First-principles data

* boron arsenide (space group F-43m, No. 216), under uniaxial compression along [100], all other stress components relaxed: r2SCAN meta-GGA small-strain Young's modulus 263 GPa